Q: What does DFT-r2SCAN give for BaLu2F8 (C2/m)?
A: The conduction-band effective mass at 28° from the normal to the (001) plane is 0.64 m₀, the [101̄]-direction electron mass is 0.68 m₀ and the electron effective mass along [010] is 0.72 m₀.